- Al2O6ScY (P-3m1), at 5 GPa: DFT-LDA cell volume per atom 10 Å^3/atom
- Ga3InN5Y (Imm2): MACE-MPA-0 (machine-learned potential) cell volume per atom 11 Å^3/atom